Q: What does optB86b-vdW give for the (0 0 1) surface plane of tin monosulfide (SnS) [P4/nmm] (23.0 Å thick)?
A: The ionisation energy is 4.36 eV.
Experiment gives SnS (Pnma) an ionisation energy of 4.71 eV (single crystal, 300 K, XPS).